{"formula": "IrAsTe", "sg": "P21/c", "case": "neutral As-on-Te antisite, 24-atom cell, from the pure elements", "xc": "hybrid DFT (HSE06)", "remark": "doubtful: it includes the strain energy of another functional's geometry", "formation energy [eV]": 0.70}
{"formula": "tetragonal Ti-W-Mn compound Ti2WMn3", "sg": "P4/mmm, no. 123", "case": "neutral W_Mn center (8-fold site), 24-atom simulation cell, with respect to the elemental phases", "xc": "SOGGA", "remark": "doubtful: it includes the strain energy of another functional's geometry", "formation energy [eV]": 1.09}
{"formula": "orthorhombic Pt-Cu compound Pt5Cu", "sg": "Cmmm, no. 65", "case": "neutral V_Cu center, supercell of 36 atoms, under platinum-rich conditions", "xc": "MACE-MPA-0 (machine-learned potential)", "formation energy [eV]": 0.83}
{"formula": "tetragonal Sc-Pd-Ag compound ScPd14Ag", "sg": "P4/mmm, no. 123", "case": "neutral O_i center, 32-atom simulation cell, with respect to the elemental phases", "xc": "hybrid DFT (HSE06)", "remark": "doubtful: it includes the strain energy of another functional's geometry", "formation energy [eV]": 0.13}
{"formula": "tetragonal yttrium ruthenium gallium boride (YRu2Ga2B)", "sg": "P4/mmm, no. 123", "case": "neutral B_Ga center, 24-atom simulation cell, with respect to the elemental phases", "xc": "DFT (PBEsol)", "formation energy [eV]": 1.10}
{"formula": "tetragonal Pt-Ag compound Pt3Ag5", "sg": "P4/mmm, no. 123", "case": "neutral V_Ag center (site 1 of 3), supercell of 32 atoms, under platinum-rich conditions", "xc": "DFT (r2SCAN)", "formation energy [eV]": 0.71}
{"formula": "cubic titanium orthosilicate (TiSiO4)", "sg": "F-43m, no. 216", "case": "neutral Li_i center, 24-atom simulation cell, with respect to the elemental phases", "xc": "BEEF-vdW", "formation energy [eV]": 1.05}
{"formula": "Ag2Cu7", "sg": "C2/m", "case": "neutral N interstitial, 27-atom cell, Ag-rich", "xc": "SOGGA", "remark": "doubtful: it includes the strain energy of another functional's geometry", "formation energy [eV]": 1.26}
{"formula": "monoclinic Al3B2As5", "sg": "Cm, no. 8", "case": "neutral V_B center, 30-atom simulation cell, with respect to the elemental phases", "xc": "vdW-DF-cx", "remark": "doubtful: it includes the strain energy of another functional's geometry", "formation energy [eV]": 1.47}
{"formula": "monoclinic magnesium lead tin selenide (MgPbSn4Se6)", "sg": "P2/m, no. 10", "case": "neutral V_Se center (site 4 of 4), 24-atom simulation cell, with respect to the elemental phases", "xc": "optB88-vdW", "formation energy [eV]": 2.38}
{"formula": "cubic Y-Sn compound Y4Sn3", "sg": "I-43d, no. 220", "case": "neutral V_Y center, supercell of 28 atoms, under yttrium-rich conditions", "xc": "BEEF-vdW", "remark": "doubtful: it includes the strain energy of another functional's geometry", "formation energy [eV]": 2.74}
{"formula": "orthorhombic Ga3Al2B3P8", "sg": "P222, no. 16", "case": "neutral O_i center, 32-atom simulation cell, with respect to the elemental phases", "xc": "r2SCAN+D3(BJ)", "formation energy [eV]": -2.04}